Calculated properties

According to HSE06, the (110) facet of TaRuO$_4$ [No. 109] (7.2 Å slab) has a largest atomic spin magnetic moment of 0.705 μB.
At the r2SCAN level, a $\mathrm{Co_{Ge}}^{0}$ center (9-fold site) in La$_2$CoGe$_2$ [No. 12] (30 atoms per supercell) shows a near-Fermi-level density of states (DOS, window half-width ≈ 0.4 eV) of 0.662 states/eV per atom, an electron spin polarization in an energy window around E$_F$ of -30.48 %, a total spin magnetic moment of the cell of 5.728 μB and a largest atomic spin magnetic moment of 1.567 μB.
According to HSE12, the (001) facet of MgCd$_4$O$_5$ [No. 87] (6.9 Å slab) has an ionization potential (IP) of 5.7 eV.
At the HISS level, the (101) surface of Y3CuZn2 [P4/mmm] (13.2 Å film) shows a near-Fermi-level density of states (DOS, window half-width ≈ 0.2 eV) of 0.593 states/eV per atom.
At the optB88-vdW level, the (010) facet of CsHgFCl$_2$ [No. 11] (4.5 Å slab) (remark: doubtful: the cells may differ in a second way, such as a distortion that only some of them made, so their differences needn't come from the stated change) shows an ionization potential (IP) of 6.6 eV.
According to PBEsol+DMFT, the (101) surface of TaNbC2 [I41/amd] (4.0 Å film) has a largest persistent d-electron local moment in the paramagnet of 0.082 μB, a max. d-shell μ$_{inst}$ of 1.659 μB and a quasi-particle mass in units of the bare band mass of 1.054.
According to PBEsol, a $\mathrm{V_{S}}^{0}$ center in La$_3$Te$_2$S [No. 164] (24 atoms per supercell) has a near-Fermi-level density of states (DOS, window half-width ≈ 0.4 eV) of 0.683 states/eV per atom.
According to PBEsol+DMFT, a $\mathrm{Nb_{Ta}}$ center in ZrTaSe$_2$Te$_2$ [No. 164] (14.3% Nb doping) has a largest persistent d-electron local moment in the paramagnet of 0.214 μB and a max. d-shell μ$_{inst}$ of 1.776 μB.
At the PBEsol level, the (110) surface of MnRhPtAl [F-43m] (4.3 Å film) shows an electron work function of 4.8 eV.
According to SevenNet-l3i5 (machine-learned potential), V$_4$CrW [No. 10] has a Θ$_D$ (elastic) of 329.6 K.
According to r2SCAN, TaNb$_3$P$_4$ [No. 8] has an average distance between Ta and its 7 nearest neighbours of 2.618 Å and an average distance between Nb and its 7 nearest neighbours of 2.620 Å.
According to r²SCAN+rVV10+SOC, a $\mathrm{Ta_{Zr}}$ center in ZrNi$_2$Si$_2$ [No. 139] (substituted fraction x = 1/5) has a substitutional energy of 1.8 eV.
According to MS-B86bl, a $\mathrm{Cd_{Al}}$ center in β1-Cu$_3$Al [No. 225] (12.5% Cd doping) has a near-Fermi-level density of states (DOS, window half-width ≈ 0.4 eV) of 0.269 states/eV per atom.
At the HISS level, the (110) surface of Heusler TiPd2Al [Fm-3m] (15.3 Å film) shows an electron work function of 4.3 eV.
According to PBEsol, HfPdNiAl [No. 164] has a near-Fermi-level density of states (DOS, window half-width ≈ 0.4 eV) of 0.530 states/eV per atom.
At the HSE06 level, a $\mathrm{Al_{Si}}$ center in GeSiC$_3$ [No. 166] (substituted fraction x = 1/8) (remark: doubtful: it includes the strain energy of another functional's geometry) shows a substitutional energy of 1.0 eV.
At the HSE06 level, a $\mathrm{Al_{Ge}}$ center in Ta$_2$Ge [No. 62] (substituted fraction x = 1/8) shows a near-Fermi-level density of states (DOS, window half-width ≈ 0.4 eV) of 0.274 states/eV per atom.
At the PBEsol level, MnPt3O6 [Cmmm] (remark: not the ground state; doubtful: the moment doesn't fit the electron count, so bands are partly filled on this k-mesh) shows a near-Fermi-level density of states (DOS, window half-width ≈ 0.4 eV) of 0.250 states/eV per atom, an electron spin polarization in an energy window around E$_F$ of 2.20 % and a largest atomic spin magnetic moment of 4.192 μB.
According to vdW-DF3-opt2, a $\mathrm{Br_{S}}$ center (site 1 of 2) in Ag$_2$Ga$_2$S$_3$Te [No. 5] (substituted fraction x = 1/12) (remark: doubtful: it includes the strain energy of another functional's geometry) has a substitutional energy of 1.0 eV.
At the SevenNet-0+D3(BJ) (machine-learned potential) level, I substituting for Te (site 1 of 7) in Bi3Sb3S2Te7 [P1] (1 in 14) shows a substitutional energy of -0.7 eV.
At the PBEsol level, LaIrPd [No. 74] shows a calculated energy gap of 0.0 eV.
At the HISS level, the (11$\bar{2}$0) facet of InGaNAs [No. 160] (3.7 Å slab) shows a calculated direct band gap of 2.664 eV.
At the PBEsol level, BaCa2Mg2In2 [R-3m] shows a near-Fermi-level density of states (DOS, window half-width ≈ 0.2 eV) of 0.583 states/eV per atom, a G$_{Hill}$ of 20.72 GPa, a Hill Young's modulus E$_H$ of 50.02 GPa, a stiffness matrix element C11 of 68.26 GPa, a stiffness matrix element C12 of 17.78 GPa and a stiffness matrix element C13 of 14.27 GPa.
At the PBEsol level, Mg$_3$Y$_3$PtPd$_2$ [No. 189] shows a volume of 21 A^3/atom.